forsterite (Mg2SiO4) [Pnma], N on O's site, site 4c at 0.41 0.25 0.27, in the growth that favours it most
functional: r2SCAN with HSE06 band edges
formation energy with Fermi level in mid gap: 2.08 eV